First-principles data

compound; space group; case; functional; remark; result
LaYSbBi; R3m; -; DFT-PBEsol; -; K0 59 GPa
2H-MoTe₂; -; Cu substitutional on Mo (Cu_Mo), 1 out of 8; r2SCAN+rVV10; doubtful; "total magnetic moment per cell 1 μB; maximum spin magnetic moment on a single atom 0.225 μB"